crystal, symmetry, system, method, extinction ratio of the wire-grid polariser at a wavelength of 365 nm [dB], wire-grid polarizer transmittance at 365 nm [%]
Pt₂MnSe₆, "C2/m, No. 12", -, "Meep, on r2SCAN with the gap of HSE06", 28.2, 66
TaSbO₄, "Pnna, No. 52", -, "Meep, on r2SCAN with the gap of HSE06", 0.3, 96
Ta₂ZrN, "I4/mmm, No. 139", -, "Meep, on r2SCAN", 28.5, 65
MnAl3, I4/mmm, "gap: HSE06, wavelength: 365, period: 100, width: 30, height: 150", "Meep, on r2SCAN", 41.4, 63
BiBa₂Sb₂, "Immm, No. 71", "gap: HSE06, wavelength: 365, period: 100, width: 30, height: 300", "Meep, on r2SCAN+rVV10", 54.4, 47
Co2CrAl, Fm-3m, -, "Meep, on r2SCAN", 34.8, 75
Ta₃In₂Cl₉, "C2/m, No. 12", -, "Meep, on r2SCAN with the gap of HSE06", 11.4, 76
Fe₄Nb₄Si₇, "I4/mmm, No. 139", -, "Meep, on r2SCAN", 31.8, 65
Pd₆MnMg₂, "P4₂/mnm, No. 136", -, "Meep, on r2SCAN", 23.3, 66
UCo2Ge2, I4/mmm, -, "Meep, on r2SCAN", 21.0, 67
SnHgK₂Te₄, "I-42m, No. 121", -, "Meep, on r2SCAN+rVV10 with the gap of HSE06", 18.8, 69
BiHf, "Cmcm, No. 63", -, "Meep, on r2SCAN", 38.0, 63
Zr₃HfN₄, "R-3m, No. 166", -, "Meep, on r2SCAN", 0.0, 38
Ni₉Y₂Gd, "R-3m, No. 166", -, "Meep, on r2SCAN", 26.1, 67
Sc3TaRu3, R3m, -, "Meep, on r2SCAN", 39.2, 65
NiRhB, C2/m, -, "Meep, on r2SCAN", 28.2, 65
La4PdCu3, Pmm2, "gap: HSE06, wavelength: 365, period: 100, width: 30, height: 150", "Meep, on PBEsol", 24.7, 65
Ga₂PdMg₄, "Cmmm, No. 65", -, "Meep, on r2SCAN", 24.4, 69
CuPt-ordered AlGaAs₂, -, -, "Meep, on r2SCAN+rVV10 with the gap of HSE06", 20.1, 68
FeScB₄, "Pbam, No. 55", -, "Meep, on r2SCAN", 32.0, 65
AuCuTe₃, "C2/c, No. 15", -, "Meep, on r2SCAN", 22.5, 66
Pb₄RhRb, "I4/mcm, No. 140", -, "Meep, on r2SCAN", 30.4, 66
Zn₅Sr₂Si₃, "P4mm, No. 99", -, "Meep, on r2SCAN", 35.2, 66
V₅Cs₂O₁₃, "I4mm, No. 107", -, "Meep, on r2SCAN+U with the gap of HSE06", 1.2, 90